{"compound": "Cd₂BaP₂", "space_group": "P-3m1, trigonal", "method": "r2SCAN+rVV10", "lowest optical vibration at Γ [cm⁻¹]": 70, "highest vibration at Γ, with the longitudinal shift [cm⁻¹]": 284}
{"compound": "SnRbBr₃", "space_group": "Imma, orthorhombic", "method": "r2SCAN+rVV10", "lowest optical vibration at Γ [cm⁻¹]": -14, "highest vibration at Γ, with the longitudinal shift [cm⁻¹]": 165}